Calculated properties

Within RPBE//rev-vdW-DF2, Co(CH2CHCH2)(CO)3 adsorbed on Si-terminated CoSi2(111) precovered with 8.1 Cl per nm² (1.49 nm² cell) (remark: the same calculation in rev-vdW-DF2 missed its lab check on clean surfaces; the surface itself rearranges) is found to have an adsorption energy, with more negative values meaning stronger binding of 0.15 eV and an adsorption energy difference from the bare surface (positive if weaker) of -0.14 eV.

Within r2SCAN+rVV10, the band of the symmetric Hf-O stretch of OH bonded to two Hf (mixed with the antisymmetric Hf-O stretch of O bonded to four Hf; one mode per cell) at the reacting site after the step O-HfCl3* + H2O → O-HfCl2(OH)* + HCl (earlier: HfCl4 binds at O-H and loses Cl as HCl) on hydroxylated monoclinic HfO2(-111), with 2.3 terminal OH and 2.3 bridging OH per nm² (1.3 nm² cell) (remark: the product may have lower forms; less sure, as it couples to atoms that were held) is found to have a contribution of the assigned motion to the band of 55 %.

Within binary-encounter-Bethe (BEB) theory on G0W0 levels//ωB97X-D3(BJ), gaseous GeH2(OMe) (name: dihydrido(methoxo)germanium) (remark: this method missed its lab check) is found to have a total electron ionization (EI) cross-section maximum of 9.20 Å².

In substituting for Ga adjacent to Ca substituting for Ga in β-Ga2O3 (charge 0, spin 1/2, on the Ga site with 6 O at a mean 2.00 Å and the Ga site with 6 O at a mean 2.00 Å, about C1 symmetry, nucleus: Ga with 4 O at 1.81 to 1.90 Å, 1.9 Å from the atom with the most spin) was studied in HSE06 (remark: the isotropic part lacks core polarization), where its isotropic hf interaction constant a of ⁶⁹Ga equals -74.7 MHz and its dipolar hyperfine coupling T(⁶⁹Ga) (A∥ = A_iso + 2T) equals 1.97 MHz.

Fe migration by the vacancy mechanism in Ti3SiC2 [P63/mmc] (on Si's site, paired with a vacancy of Si) was studied in r²SCAN (remark: not checked against measurements), where its solute–vacancy binding energy (positive = attractive) equals -0.02 eV.

An O atom (bonded to 3 Ga; 2.57 Å from the defect) at interstitial H (charge +1; as a hydroxyl; nearest metals Zn at 2.3 Å, In at 2.6 Å, Ga at 2.8 Å, Zn at 2.9 Å and Ga at 2.9 Å) in amorphous oxide with a metal composition of In:Ga:Zn = 1:3:2 was studied in LAK on r2SCAN geometries (remark: such values missed their lab check; a learned potential made the glass; includes a lasting rearrangement of the glass), where its ¹⁷O quadrupole coupling C_Q (eQV_zz/h) equals 5.16 MHz.

Within r²SCAN, vacancy-assisted Mo migration in IrSi [Pnma] (on Ir's site, paired with a vacancy of Ir, axes b < a < c) (remark: this method missed its lab check; an upper bound) is found to have an activation energy for diffusion with a frozen-in vacancy concentration of 2.69 eV.

Within RPBE on r2SCAN+rVV10 geometries, a short-circuited Mo(110)/Hf0.5Zr0.5O2(001)/Mo(110) capacitor with a polar Pca2_1 film (8 cation planes thick, ordered alloy, bcc Mo strained to fit the film, abrupt single-domain model, polarization counted from cubic fluorite, with Hf in place of all the outermost cations at its top interface, polarized away from the top interface) (remark: the same calculation in HSE06 missed its lab check) is found to have a conduction-band offset from the electrode Fermi level (P away from the interface) of 1.35 eV, an electron Schottky barrier height with polarization pointing toward the interface of 1.45 eV, a hole Schottky barrier height with polarization pointing away from the interface of 2.80 eV and a hole barrier Φ_h at the interface with positive bound polarization charge of 2.70 eV.

Within RPBE//rev-vdW-DF2, the reaction OH* → H* + O* on Si-terminated HfSi(210) (axes b < c < a) is found to have a transition-state energy relative to the adsorbed reactant of 1.38 eV.

An O atom (bonded to 2 In and 2 Zn; 2.79 Å from the defect) at an O vacancy holding one H (charge -1; as H on metal; the missing O was bonded to 2 In, 1 Ga and 1 Zn; nearest metals In at 2.0 Å, In at 2.2 Å, Zn at 2.5 Å, Ga at 3.0 Å and Zn at 3.1 Å) in amorphous In-Ga-Zn oxide (In:Ga:Zn = 2:1:3) was studied in r²SCAN (remark: such values missed their lab check; a learned potential made the glass; metals trap two of the electrons, and in HSE06 such forms are almost never as stable as charge +1; the sign means little, as η is near 1), where its ¹⁷O quadrupole coupling C_Q (eQV_zz/h) equals 1.97 MHz and its asymmetry parameter η of the electric field gradient tensor equals 0.97.

zirconium-doped wurtzite ZnO (2.08% of the cation sites) with 2.08% compensating cation vacancies (stress-free, one quasi-random Zn46ZrO48 cell, uniform polarization reversal through the layered hexagonal structure) was studied in r²SCAN (remark: not checked against measurements), where its switching barrier E_b equals 92.8 meV per formula unit, its total energy change on polarization reversal with the dopant configuration frozen equals 1.5 meV per formula unit and its half of the polarisation reversal 2P_s along the c-axis equals 79.1 μC/cm².

the dissociation of adsorbed HCOOH into adsorbed CHOH and O on CH2CHCH2-precovered Mo(110) (2.7 CH2CHCH2 per nm²) (1.12 nm² cell) was studied in r2SCAN+rVV10//rev-vdW-DF2 (remark: not checked against measurements; an adsorbed state may be short-lived), where its reaction energy relative to isolated adsorbed species, without coadsorbate interactions equals -1.28 eV.